compound, space group, theory, result, observed
Sc₃Ag₄YS₈, "P3m1, #156", r²SCAN, net magnetization 0.00 Bohr magnetons per atom, -
Ge2AsTe3Cl, R-3m, r²SCAN+D4, interlayer sliding barrier 1.58 meV Å⁻²; sliding barrier ΔE_slide (larger value if there are two inequivalent gaps) 1.68 meV Å⁻², -
Ag2CuPO4, P1, HSE, net magnetization 0.00 Bohr magnetons per atom, -
Os₃Sn₄O₁₄, "Cmmm, #65", r²SCAN, maximum atomic magnetic moment μ_max 0.76 μ_B; magnetization 0.01 T; abs(P(E_F)) 3 %, -
NbLa₆O₁₂, "R-3, #148", "a learned potential, on slabs that it relaxed and DFT didn't", "area-weighted surface energy of the Wulff shape (MLIP-relaxed slabs, no DFT relaxation) 0.77 J/m²; fractional contribution of the dominant facet family to the Wulff surface area, using MLFF-relaxed rather than DFT-relaxed slabs 74 %; flatness of the Wulff construction from slabs optimized with a machine-learned interatomic potential and not with DFT 1; equilibrium crystal shape (ECS) elongation from MLFF-relaxed slabs without DFT relaxation 1.22; Wulff shape sphericity (MLIP-relaxed slabs, no DFT relaxation) 0.87", -
Cs2SiSe4, C2/m, HSEsol, calculated band gap 2.93 eV, -
Ba₃Tl₂O₆, "I4/mmm, #139", r²SCAN, volume 18.4 A^3/atom, -
(211) Zr₃ScO surface, "Pm-3m, #221", r²SCAN, E_surf 1.72 J/m², -
AlAuPt₂, "P4/mmm, #123", r²SCAN, volume 15.3 A^3/atom, -
As₄O₆ (arsenic(III) oxide), "I-43m, #217", HSE, calculated band gap 4.35 eV, As4O6 (phase not stated): band gap = 4.0 eV (approximate value)
Al₃YC₃, "P6₃/mmc, #194", r²SCAN+rVV10, rigidity modulus 147 GPa; Young's modulus 343 GPa, -
NbO-type molybdenum mononitride, -, r²SCAN, crystal density 7.98 g/cm³; cohesive energy 5.65 eV/atom; density of states at the Fermi energy 0.38 per eV per atom, MoN (hexagonal): density = 9.2 g/cm³ (298 K)